DFT results

Formula, Case, Theory, Remark, "Binding energy relative to 2 separated F interstitials 5.4 Å deep in amorphous InGa₃Zn₂O₈ (positive for binding), with the Fermi level at the a-InGa₃Zn₂O₈ VBM [eV]", "Binding energy (positive if bound) relative to 2 separate atoms of interstitial F 5.4 Å into the amorphous InGa₃Zn₂O₈, Fermi level at mid-gap of amorphous InGa₃Zn₂O₈ [eV]"
V_O–2F complex near the interface of a-HfO₂ on a-InGa₃Zn₂O₈, "a-InGa₃Zn₂O₈ side of interface 1, d = 1.4 Å", DFT-HSE06, one site in one model; includes a wider rearrangement of the stack; a lower state of another sort isn't counted; a lower structure may be missing; not checked against measurements, 1.25, 1.25